{"formula": "ordered MgS0.2Se0.8", "sg": "Immm", "xc": "DFT-r2SCAN", "remark": "doubtful", "mean electron mass [electron masses]": 0.31}